Compound & Symmetry & Theory & Remark & Energy of mixing from NbTe2 and NbS2 in the P-3m1 structure [meV/atom] \\
\hline
NbTeS & #10 & LAK & doubtful: it includes the strain energy of another functional's geometry & -10.78 \\